Calculated properties

We ran PBEsol on the Ge$_\text{Be}$ defect in BeO (beryllium oxide) (P4$_2$/mnm) (1 in 16) and found that its energy of substitution is 6.7 eV.

When Ge substituting for Ga in Ti10Ga6C (P-31m) (1 in 18) is calculated with PBEsol, the DOS within ~0.4 eV of E$_F$ is 0.909 states/eV per atom.

We ran HISS on Te substituting for Se (site 8 of 8) in TaW2MoSe8 (Cm) (12.5% Te) and found that its DOS within ~0.4 eV of E$_F$ is 0.158 states/eV per atom.

We ran CHGNet 0.3.0 (machine-learned potential) on the (0001) facet of Pt$_3$V (P6$_3$/mmc) (8.9 Å film) and found that its γ$_{surf}$ is 0.9 J m-2.

We ran LAK on BiCa$_2$Na$_3$O$_6$ (Fddd) (remark: doubtful: it includes the strain energy of another functional's geometry) and found that its ΔE$_f$ is -2.2 eV/atom.

When the (100) facet of ZnHg$_2$Cd$_2$S$_5$ (I$\bar{4}$m2) (8.1 Å film) is calculated with HSEsol, the computed VBM–CBM gap is 2.1 eV.

When Ti2Rh5Si (Pbam) is calculated with MS-PBEl (remark: doubtful: it includes the strain energy of another functional's geometry), the ΔE$_f$ is -0.9 eV/atom.

When Ga$_2$AuLa$_3$ (P4/mmm) is calculated with r2SCAN, the computed VBM–CBM gap is 0.0 eV.

We ran PBEsol on Mg11ZnSc (C2/m) and found that its DOS within ~0.4 eV of E$_F$ is 0.446 states/eV per atom.

We ran HSE06 on Ir$_2$HfMg (Fm$\bar{3}$m) (remark: doubtful: it includes the strain energy of another functional's geometry) and found that its ΔE$_f$ is -1.0 eV/atom.

We ran r2SCAN on a neutral vanadium interstitial in ZnVSrF$_6$ (P312) (27-atom cell) and found that its total spin moment m$_s$ of the cell is 12 Bohr magnetons and its largest on-site spin moment is 2.409 Bohr magnetons.

We ran r2SCAN+rVV10 on the (100) facet of OsNaO$_3$ (Pnma) (5.4 Å film) and found that its work function is 4.8 eV.

We ran PET-OMat-S (machine-learned potential) on Ni$_2$HfCa (P4/mmm) and found that its ΔE$_f$ is -0.3 eV/atom.

When the (11$\bar{2}$0) facet of Sn$_2$CuCo (P$\bar{6}$m2) (6.0 Å film) is calculated with HSE06 (remark: doubtful), the work function is 4.1 eV.

We ran HSE12 on the (100) surface of Sr2Cu2CoO2S2 (I4/mmm) (3.8 Å film) and found that its computed VBM–CBM gap is 0.0 eV.

We ran r2SCAN on the neutral V$_\text{Ga}$ defect (8-fold site) in Ga$_3$Co$_4$Mn (Pmmm) (32-atom cell, from the pure elements) and found that its formation energy E$_f$ is 3.0 eV.